We ran HSE06 on Al on B's site next to O on N's site in h-BN (P63/mmc) (at the measured lattice, charge 0, spin 1/2, about Cs symmetry, nucleus: B with 3 N at 1.44 to 1.45 Å, 2.56 Å from the atom with the most spin, mean of 2 alike) and found that its quadrupole coupling eQVzz/h of ¹¹B is 3.64 MHz, its field-gradient asymmetry η is 0.13, its net spin on the atom (in its Voronoi cell) is 0.021 electrons and its net p spin on the atom (in its PAW sphere) is 0.009 electrons.